DFT results

Crystal & Case & Functional & Remark & Result \\
\hline
MoO2(acac)2 adsorbed on Mo(111) & acac: acetylacetonate & detailed balance with unit sticking on optB88-vdW//rev-vdW-DF2 & the same calculation in rev-vdW-DF2 missed its lab check on binding energies; some starts fell apart, so it may be short-lived & log10(k$_{des}$/s⁻¹) at 200 °C -51.6; log10(k$_{des}$/s⁻¹) at 300 °C -38.6; log10(k$_{des}$/s⁻¹) at 400 °C -29.5 \\
CO$_2$ on Rh(100) & - & detailed balance with unit sticking on optB88-vdW//rev-vdW-DF2 & the same calculation in rev-vdW-DF2 missed its lab check on binding energies & log10(k$_{des}$/s⁻¹) at 200 °C 12.2; log10(k$_{des}$/s⁻¹) at 300 °C 12.9; log10(k$_{des}$/s⁻¹) at 400 °C 13.3 \\
Al(iPr-amd)Cl2 adsorbed on Al/Cu-terminated η2-CuAl(001) (axes b < c < a) & iPr-amd: N,N'-diisopropylacetamidinate & detailed balance with unit sticking on r²SCAN+rVV10//rev-vdW-DF2 & the same calculation in rev-vdW-DF2 missed its lab check on binding energies & log10(k$_{des}$/s⁻¹) at 200 °C 0.6; log10(k$_{des}$/s⁻¹) at 300 °C 3.9; log10(k$_{des}$/s⁻¹) at 400 °C 6.1 \\
SiHI$_3$ on (110)-oriented tetragonal MoSi$_2$ with a mixed Mo/Si terminating layer & - & detailed balance with unit sticking on optB88-vdW//rev-vdW-DF2 & the same calculation in rev-vdW-DF2 missed its lab check on binding energies; some starts fell apart, so it may be short-lived & log10(k$_{des}$/s⁻¹) at 200 °C -14.5; log10(k$_{des}$/s⁻¹) at 300 °C -8.9; log10(k$_{des}$/s⁻¹) at 400 °C -5.1 \\
Al(N(CH3)2)3 adsorbed on Al-terminated NiAl(100) & - & detailed balance with unit sticking on r²SCAN+rVV10//rev-vdW-DF2 & the same calculation in rev-vdW-DF2 missed its lab check on binding energies & log10(k$_{des}$/s⁻¹) at 200 °C -18.8; log10(k$_{des}$/s⁻¹) at 300 °C -12.2; log10(k$_{des}$/s⁻¹) at 400 °C -7.6 \\
CH$_2$CNCCH on Co/Si-terminated CoSi$_2$(110) & - & detailed balance with unit sticking on RPBE//rev-vdW-DF2 & the same calculation in rev-vdW-DF2 missed its lab check on binding energies & log10(k$_{des}$/s⁻¹) at 200 °C -6.2; log10(k$_{des}$/s⁻¹) at 300 °C -1.5; log10(k$_{des}$/s⁻¹) at 400 °C 1.8 \\
HBr on the Si/Ti-terminated C54 TiSi$_2$(131) surface (a < b < c setting) & - & detailed balance with unit sticking on r²SCAN+rVV10//rev-vdW-DF2 & the same calculation in rev-vdW-DF2 missed its lab check on binding energies; some starts fell apart, so it may be short-lived & log10(k$_{des}$/s⁻¹) at 200 °C 7.2; log10(k$_{des}$/s⁻¹) at 300 °C 8.4; log10(k$_{des}$/s⁻¹) at 400 °C 9.2 \\
IrO$_3$ on Ir(100) & - & detailed balance with unit sticking on optB88-vdW//rev-vdW-DF2 & the same calculation in rev-vdW-DF2 missed its lab check on binding energies; some starts fell apart, so it may be short-lived & log10(k$_{des}$/s⁻¹) at 200 °C -22.1; log10(k$_{des}$/s⁻¹) at 300 °C -15.1; log10(k$_{des}$/s⁻¹) at 400 °C -10.1 \\
Al(CH$_3$)$_3$ on Al/Ru-terminated RuAl(110) & - & detailed balance with unit sticking on RPBE//rev-vdW-DF2 & the same calculation in rev-vdW-DF2 missed its lab check on binding energies & log10(k$_{des}$/s⁻¹) at 200 °C 11.3; log10(k$_{des}$/s⁻¹) at 300 °C 12.5; log10(k$_{des}$/s⁻¹) at 400 °C 13.3 \\
Al(CH3CH(CH2)CH3)2(iPr-amd) adsorbed on Al/Cu-terminated θ-CuAl2(101) & iPr-amd: N,N'-diisopropylacetamidinate & detailed balance with unit sticking on rev-vdW-DF2 & this method missed its lab check on binding energies & log10(k$_{des}$/s⁻¹) at 200 °C 8.9; log10(k$_{des}$/s⁻¹) at 300 °C 10.9; log10(k$_{des}$/s⁻¹) at 400 °C 12.3 \\
Al[CH3C(NCH3)2](CH$_3$)$_2$ on Co(0001) & Me-amd: N,N'-dimethylacetamidinate & detailed balance with unit sticking on r²SCAN+rVV10//rev-vdW-DF2 & the same calculation in rev-vdW-DF2 missed its lab check on binding energies & log10(k$_{des}$/s⁻¹) at 200 °C 1.0 \\
AlCpI2 adsorbed on Al-terminated Ni2Al3(10-11) & - & detailed balance with unit sticking on RPBE//rev-vdW-DF2 & the same calculation in rev-vdW-DF2 missed its lab check on binding energies; an adsorbate's ring lies on the surface, and has nearly left its metal; some starts fell apart, so it may be short-lived & log10(k$_{des}$/s⁻¹) at 200 °C 5.1; log10(k$_{des}$/s⁻¹) at 300 °C 7.6; log10(k$_{des}$/s⁻¹) at 400 °C 9.2 \\
SiF2I2 adsorbed on Si-terminated ZrSi2(021) (axes c < a < b) & - & detailed balance with unit sticking on optB88-vdW//rev-vdW-DF2 & the same calculation in rev-vdW-DF2 missed its lab check on binding energies; some starts fell apart, so it may be short-lived & log10(k$_{des}$/s⁻¹) at 200 °C 10.2; log10(k$_{des}$/s⁻¹) at 300 °C 11.2; log10(k$_{des}$/s⁻¹) at 400 °C 11.9 \\
CH2CO adsorbed on Ni/Si-terminated NiSi(010) (axes b < a < c) & - & detailed balance with unit sticking on optB88-vdW//rev-vdW-DF2 & the same calculation in rev-vdW-DF2 missed its lab check on binding energies & log10(k$_{des}$/s⁻¹) at 200 °C -7.7; log10(k$_{des}$/s⁻¹) at 300 °C -3.2; log10(k$_{des}$/s⁻¹) at 400 °C 0.0 \\
Al(CH$_3$)$_3$ on Pt(111) & - & detailed balance with unit sticking on r²SCAN+rVV10//rev-vdW-DF2 & the same calculation in rev-vdW-DF2 missed its lab check on binding energies; a bond is so stretched that an adsorbate may be little more than its pieces & log10(k$_{des}$/s⁻¹) at 200 °C -14.6; log10(k$_{des}$/s⁻¹) at 300 °C -8.8; log10(k$_{des}$/s⁻¹) at 400 °C -4.8 \\
CH$_4$ adsorbate on D0₂₃-type ZrAl$_3$(110), Al termination & - & detailed balance with unit sticking on optB88-vdW//rev-vdW-DF2 & the same calculation in rev-vdW-DF2 missed its lab check on binding energies & log10(k$_{des}$/s⁻¹) at 200 °C 11.0; log10(k$_{des}$/s⁻¹) at 300 °C 11.1; log10(k$_{des}$/s⁻¹) at 400 °C 11.1 \\
SiF$_4$/Mo$_5$Si$_3$(110) (Si-terminated) & - & detailed balance with unit sticking on rev-vdW-DF2 & this method missed its lab check on binding energies & log10(k$_{des}$/s⁻¹) at 200 °C 12.9; log10(k$_{des}$/s⁻¹) at 300 °C 13.2; log10(k$_{des}$/s⁻¹) at 400 °C 13.3 \\